r²SCAN+rVV10 run on originally adsorbate-free Si(100) with buckled dimer rows in p(2×2) order, with 6.8 I nm⁻² added by adsorption, 1.18 nm² supercell finished: number of back bonds broken in the simulation cell = 0
r²SCAN with half a core hole run on amorphous InGaZnO_x (In/Ga/Zn molar ratio 3/2/1), O atom (neighbours Ga at 1.93 Å (which has 4 O), In at 2.04 Å (4 O), In at 2.20 Å (5 O), In at 2.50 Å (5 O); 2.03 Å from the defect) at an O vacancy (charge +2; the missing O was bonded to 1 In, 1 Ga and 1 Zn; nearest metals Ga at 2.1 Å, Zn at 2.1 Å, In at 2.2 Å, Ga at 3.1 Å and Ga at 3.3 Å), broadening width 1 eV, energies corrected to reproduce the experimental peak in ZnO (remark: not checked against measurements; a learned potential made the glass) finished: σ_peak (O K-edge absorption, 1st of 3 peaks) = 1.36 Mb, O K-edge XAS peak cross-section (peak 2 of 3) = 0.79 Mb, O K-edge XANES intensity at the top of peak 3 of 3 (as a cross section) = 0.53 Mb